Computed values

With r2SCAN+rVV10, we obtain for trigonal LaScNi<sub>2</sub>Ga<sub>2</sub> in P-3m1 a calculated band gap of 0.00 eV. Calculations on a (100) slab of monoclinic AgSbSe<sub>3</sub> in C2/m (slab thickness = 13.6 Å) with HSE06 yield a calculated band gap of 0.00 eV. With optB88-vdW, we obtain for trigonal SrRhCoO<sub>6</sub> in P312 a density of states within about 0.4 eV of the Fermi level of 0.799 states/eV per atom, a spin polarisation near the Fermi level of -7.13 % and a largest spin moment on one atom of 0.689 μB. With WC, we obtain for Pb replacing In in triclinic Cu<sub>2</sub>InAlS<sub>2</sub>Se<sub>2</sub> in P1 (1 of 4 replaced) (remark: doubtful: it includes the strain energy of another functional's geometry) a substitution energy of 1.19 eV.